formula; space group; functional; spin polarisation of the current, negative for the minority spin [%]; lowest plasma frequency of any direction [eV]; highest plasma frequency of any direction [eV]; resistivity times mean free path [10⁻¹⁶ Ω m²]; resistivity times mean free path, along the best axis [10⁻¹⁶ Ω m²]; resistivity times mean free path, along the worst axis [10⁻¹⁶ Ω m²]
hafnium nickel silicide (HfNiSi3); Cmmm; DFT-r2SCAN; 0.0; 2.30; 4.00; 27.5; 20.6; 51.9